InP(110) with a Ru overlayer was studied in r²SCAN with HSE06 band edges (remark: this method failed a lab check: a barrier's change between two contacts on one III–V crystal; this method failed a lab check: a barrier's change between two nitrides or other such compounds on Si or Ge), where its Ec − EF at the interface equals 0.0588 eV and its EF − Ev at the interface equals 1.28 eV. Measurements on Ru on InP find a Schottky barrier for holes of 0.57 eV (in air). TiCoSb(100) on monoclinic Ga2O3(100) was studied in r²SCAN+rVV10 with HSE06 band edges, where its valence-band offset (TiCoSb minus Ga2O3) equals 2.91 eV and its conduction-band offset (TiCoSb minus Ga2O3) equals 0.147 eV. ThO2(111) on BaF2(111) was studied in r²SCAN+rVV10 with HSE06 band edges, where its valence-band offset (ThO2 minus BaF2) equals 2.56 eV and its conduction-band offset (ThO2 minus BaF2) equals -0.244 eV. Within r²SCAN+rVV10 with HSE06 band edges, CaO(100) on MgMoO4(110) is found to have a valence-band offset (CaO minus MgMoO4) of 1.53 eV and a conduction-band offset (CaO minus MgMoO4) of 1.73 eV. Mo0.25W0.75S2 on PtTe2 was studied in r²SCAN+rVV10 with HSE06 band edges (remark: this method failed a lab check: barrier for holes), where its valence-band offset (PtTe2 minus Mo0.25W0.75S2) equals 1.33 eV. Within r²SCAN+rVV10 with HSE06 band edges, a HoTl(110) contact to monoclinic HfZrO4(001) [ferroelectric hafnia (100)], fit 4 (remark: this method failed a lab check: a barrier's change between two metals on one substrate; 4f levels left out) is found to have an Ec − EF at the interface of 1.36 eV and an EF − Ev at the interface of 4.36 eV. Within r²SCAN+rVV10, Mo(100) grown on ZnP2(001) is found to have a minimum distance across the interface d_min of 2.36 Å and an interface dipole potential of -0.476 eV. Within r²SCAN+rVV10, Im-3m Cs(100) on Fm-3m SrS(100) (remark: this method failed a lab check: work of separation) is found to have an ideal work of separation of 0.198 J m-2. Pd(110) grown on NaInSe2(10-14) was studied in r²SCAN+rVV10 (remark: this method failed a lab check: work of separation), where its ideal work of separation equals 1.85 J m-2. Within r²SCAN+rVV10, bilayer Nb2CuS4 (remark: this method failed a lab check: work of separation) is found to have a W_sep of 0.394 J m-2. Within r²SCAN+rVV10, the Rh(001)/fluorite-type PbF2(110) interface (remark: this method failed a lab check: a work of adhesion's change between two substrates) is found to have an ideal work of separation of 0.860 J m-2, an effective work of adhesion min(W_sep, 2γ_metal) of 0.856 J m-2 and a contact angle (CA) of 136 degrees. Within HSE06 + spin-orbit coupling, the In0.25Al0.125Ga0.625As/Al0.125Ga0.875As0.75Sb0.25 interface, pseudomorphic on GaAs(001) is found to have a conduction-band offset (Al0.125Ga0.875As0.75Sb0.25 minus In0.25Al0.125Ga0.625As) of 0.250 eV, a valence-band offset (In0.25Al0.125Ga0.625As minus Al0.125Ga0.875As0.75Sb0.25) of -0.306 eV, a calculated Eg(In0.25Al0.125Ga0.625As) of 1.16 eV and a calculated Eg(Al0.125Ga0.875As0.75Sb0.25) of 1.10 eV. TiAl(101) grown on ThS2(001), fit 2 was studied in r²SCAN+rVV10 (remark: this method failed a lab check: work of separation), where its ideal work of separation equals 1.71 J m-2. tetragonal BW2 in I4/mcm, #140 was studied in DFT-r2SCAN, where its theoretical density equals 17.09 g cm⁻³, its E_compound − E_competing phases equals -13 meV/atom, its cohesive energy equals 7.64 eV per atom and its DOS at EF equals 0.54 per eV per atom. In experiments on it, the density is 17.09 g/cm³ (tetragonal, theoretical (X-ray) density). Within r²SCAN+rVV10, the SnS bilayer is found to have a W_sep of 0.482 J m-2, a shear stiffness of 50.6 GPa/nm and an interlayer gap d_gap (nucleus to nucleus) of 2.69 Å. Within r²SCAN+rVV10 with HSE06 band edges, cubic CdS(110) on rhombohedral BaTiO3(11-20) is found to have a valence-band offset (CdS minus BaTiO3) of 1.36 eV and a conduction-band offset (CdS minus BaTiO3) of -0.199 eV. P6422 TaSi2(0001) on Fm-3m Pd(111) was studied in r²SCAN+rVV10, where its ideal work of separation equals 5.20 J m-2, its minimum distance across the interface d_min equals 2.45 Å and its work function difference (TaSi2 minus Pd) equals -1.09 eV. Within r²SCAN+rVV10, SrZrN2(10-14) grown on hexagonal CdSe(10-10) is found to have an ideal work of separation of 0.970 J m-2, a minimum distance across the interface d_min of 2.25 Å and an interface dipole potential of -2.19 eV. monolayer MoSSe (S side down) supported on Cr(110) was studied in r²SCAN+rVV10 (remark: the sheet didn't stay whole), where its work per unit area to rigidly separate the interface equals 2.10 J m-2, its interlayer distance equals 2.05 Å, its WF of the contact equals 4.97 eV and its shift of the vacuum level caused by the 2D overlayer equals -0.703 eV. MgTe2(110) on NaCl(100) was studied in r²SCAN+rVV10 with HSE06 band edges, where its valence-band offset (MgTe2 minus NaCl) equals 3.46 eV and its conduction-band offset (MgTe2 minus NaCl) equals -1.48 eV. Pd(100) grown on SnSe2(0001) was studied in r²SCAN+rVV10 (remark: this method failed a lab check: work of separation), where its ideal work of separation equals 2.15 J m-2. Within r²SCAN+rVV10 with HSE06 band edges, a Mo2GaC(10-12) contact to AuBr(001) (remark: this method failed a lab check: a barrier's change between two metals on one substrate) is found to have an Ec − EF at the interface of 1.72 eV and an EF − Ev at the interface of 0.780 eV. the Pt(001)/Hf-ended orthorhombic perovskite-type SrHfO3(101) interface was studied in r²SCAN+rVV10 with HSE06 band edges, where its Ec − EF at the interface equals 3.31 eV. AlAs(110) grown on Sr3SiO(100) was studied in r²SCAN+rVV10, where its ideal work of separation equals 0.870 J m-2, its minimum distance across the interface d_min equals 2.53 Å and its interface dipole potential equals 2.26 eV. the β-Al0.5In0.25Ga1.25O3/β-Ga2O3 interface, pseudomorphic on β-Ga2O3(010) was studied in a dielectric-dependent hybrid + spin-orbit coupling (remark: this method failed a lab check: barrier for holes), where its valence-band offset (β-Al0.5In0.25Ga1.25O3 minus β-Ga2O3) equals 0.0993 eV. Within r²SCAN+rVV10, Nb(110) grown on ZnAl2Se4(100) (remark: this method failed a lab check: work of separation) is found to have an ideal work of separation of 1.88 J m-2. Within r²SCAN+rVV10, InGaP2(001) [zincblende (100)] grown on CuScO2(11-20) is found to have an ideal work of separation of 1.14 J m-2, a minimum distance across the interface d_min of 1.94 Å and an interface dipole potential of 1.61 eV. Within r²SCAN+rVV10, CuInS2(110) grown on Si(110) is found to have an ideal work of separation of 2.20 J m-2, a minimum distance across the interface d_min of 2.23 Å and an interface dipole potential of -0.233 eV. Ge0.875Sn0.125/Si0.0625Ge0.9375 on Ge0.9Sn0.1(001) was studied in HSE06 + spin-orbit coupling, where its conduction-band offset (Si0.0625Ge0.9375 minus Ge0.875Sn0.125) equals 0.191 eV, its valence-band offset (Ge0.875Sn0.125 minus Si0.0625Ge0.9375) equals 0.101 eV, its calculated Eg(Ge0.875Sn0.125) equals 0.280 eV and its calculated Eg(Si0.0625Ge0.9375) equals 0.572 eV. a Ta(110) contact to trigonal Si3N4(10-10) was studied in r²SCAN+rVV10 with HSE06 band edges (remark: this method failed a lab check: a barrier's change between two metals on one substrate), where its Ec − EF at the interface equals 3.50 eV and its EF − Ev at the interface equals 2.65 eV. Ba3Nb2O8(0001) on InSe(0001) (P-6m2) was studied in r²SCAN+rVV10 with HSE06 band edges, where its valence-band offset (Ba3Nb2O8 minus InSe) equals -0.271 eV and its conduction-band offset (Ba3Nb2O8 minus InSe) equals 4.82 eV. Re(0001) grown on AlAsO4(0001) was studied in r²SCAN+rVV10 (remark: this method failed a lab check: work of separation), where its ideal work of separation equals 1.72 J m-2.